Simulation summary

compound & space group & theory & result \\
\hline
Mg5PtZn4 intermetallic & P4/mmm & OFR2 & near-Fermi-level density of states (DOS, window half-width ≈ 0.4 eV) 0.297 states/eV per atom \\
MnCo3Al2 & P4/mmm & PBEsol & near-Fermi-level density of states (DOS, window half-width ≈ 0.4 eV) 0.600 states/eV per atom; spin polarization around the Fermi energy 58.93 %; max. atomic spin moment m_s 2.583 μ_B \\